DFT results

With DFT-r2SCAN, we obtain for the neutral point defect Ti<sub>Ta</sub> in TiTa<sub>2</sub>NbMo<sub>4</sub> in R-3m (32-site supercell) a mean outward shift of the defect site's first shell of neighbours of 0.000 Å and a largest shift of a host atom of 0.015 Å.
Calculations on a neutral Cu vacancy in CaCuIn4 in P21/m (24-atom cell) with DFT-PBEsol yield a mean outward shift of the defect site's first shell of neighbours of -0.097 Å and a largest shift of a host atom of 0.253 Å.
Calculations on the neutral point defect V<sub>Bi</sub> in FeBiO<sub>4</sub> in Cmmm (24-site supercell) with DFT-r2SCAN yield a mean outward shift of the defect site's first shell of neighbours of 0.169 Å and a largest shift of a host atom of 0.235 Å.
With DFT-r2SCAN, we obtain for the neutral point defect V<sub>Rh</sub> (next to 4 Mo and 8 Rh) in MoRh<sub>2</sub> in Cmcm (36-site supercell) a mean outward shift of the defect site's first shell of neighbours of -0.032 Å and a largest shift of a host atom of 0.067 Å.
With r2SCAN+D3(BJ), we obtain for the neutral point defect V<sub>Cu</sub> (11-fold site) in Cu<sub>2</sub>Te in C2/m (24-site supercell) a mean outward shift of the defect site's first shell of neighbours of -0.029 Å and a largest shift of a host atom of 0.196 Å.
With DFT-r2SCAN, we obtain for the neutral point defect V<sub>In</sub> (site 3 of 3) in In<sub>3</sub>Ga<sub>5</sub>As<sub>8</sub> in P1 (32-site supercell) a mean outward shift of the defect site's first shell of neighbours of -0.315 Å and a largest shift of a host atom of 0.459 Å.
Calculations on a neutral Li vacancy in tavorite LiFeSO4F in P-1 (32-atom cell) with DFT-r2SCAN yield a mean outward shift of the defect site's first shell of neighbours of 0.129 Å and a largest shift of a host atom of 0.193 Å.
Calculations on the neutral point defect V<sub>P</sub> (10-fold site) in Ni<sub>12</sub>P<sub>5</sub> in P-1 (34-site supercell) with DFT-PBEsol yield a mean outward shift of the defect site's first shell of neighbours of -0.022 Å and a largest shift of a host atom of 0.432 Å.
Calculations on a neutral Ni vacancy (site 3 of 5) in PtNi5GeSi5 in Pm (24-atom cell) with DFT-r2SCAN yield a mean outward shift of the defect site's first shell of neighbours of -0.043 Å and a largest shift of a host atom of 0.152 Å.
With DFT-r2SCAN, we obtain for a neutral S vacancy (next to 2 In, 1 Mg and 1 Sn) in MgSnIn4S8 in R3m (28-atom cell) a mean outward shift of the defect site's first shell of neighbours of 0.421 Å and a largest shift of a host atom of 1.607 Å.
Calculations on the neutral point defect W<sub>Mo</sub> (site 1 of 2) in WMo<sub>3</sub>Se<sub>6</sub>Te<sub>2</sub> in P-6m2 (36-site supercell) with r2SCAN+rVV10 yield a mean outward shift of the defect site's first shell of neighbours of -0.003 Å and a largest shift of a host atom of 0.005 Å.
With DFT-r2SCAN, we obtain for the neutral point defect V<sub>Zn</sub> (site 1 of 2) in Hg<sub>3</sub>Zn<sub>2</sub>Te<sub>5</sub> in Cm (30-site supercell) a mean outward shift of the defect site's first shell of neighbours of -0.084 Å and a largest shift of a host atom of 0.295 Å.
With DFT-r2SCAN, we obtain for the neutral point defect V<sub>C</sub> (site 1 of 6) in Nb<sub>3</sub>WSi<sub>2</sub>C<sub>6</sub> in P3m1 (36-site supercell) a mean outward shift of the defect site's first shell of neighbours of -0.016 Å and a largest shift of a host atom of 0.560 Å.
Calculations on a neutral Pd vacancy in YPdAl5 in P4/mmm (28-atom cell) with DFT-r2SCAN yield a mean outward shift of the defect site's first shell of neighbours of -0.115 Å and a largest shift of a host atom of 0.116 Å.
Calculations on the neutral point defect V<sub>Al</sub> (site 4 of 4) in YZr<sub>3</sub>Al<sub>8</sub> in R3m (36-site supercell) with DFT-r2SCAN yield a mean outward shift of the defect site's first shell of neighbours of -0.142 Å and a largest shift of a host atom of 0.205 Å.
Calculations on a neutral Br vacancy in MgMnBi2S4Br2 in C2/m (30-atom cell) with DFT-r2SCAN (remark: not the ground state) yield a mean outward shift of the defect site's first shell of neighbours of 0.284 Å and a largest shift of a host atom of 0.287 Å.